Calculated properties

HSE06 hybrid DFT gives Cd2ZnTe2Se (space group Cmc21) a calculated E_gap of 1.74 eV. r2SCAN meta-GGA predicts that Ga2Sn2S5 (space group Pna21) has a ρ of 4.09 g/cm³, a ΔE vs. competing phases of -6 meV atom⁻¹ and a cohesive energy (E_coh) of 3.68 eV atom⁻¹. As measured, it has a density of 4.23 g/cm³ (orthorhombic, calculated from X-ray cell). DD-r2SCANH with spin-orbit coupling gives SnZn15Si8O32 (space group No. 1) a calculated E_gap of 3.91 eV. DFT (PBEsol) predicts that V3Sb4 (space group No. 12) has a modulus of rigidity of 61 GPa and a Young's modulus of elasticity of 153 GPa. r2SCAN meta-GGA predicts that RuGe4 (space group No. 140) has a magnetic moment of 0.00 μB per atom. HSE06+D3 gives LiCuGa2S4 (space group I-4) a magnetic moment of 0.00 μB per atom. r2SCAN+rVV10 gives Ga3Lu5 (space group No. 193) a magnetic moment of 0.00 μB per atom. r2SCAN meta-GGA gives the SnMg8 (4 1 1) surface (space group No. 139) a surface formation energy of 0.66 J m⁻².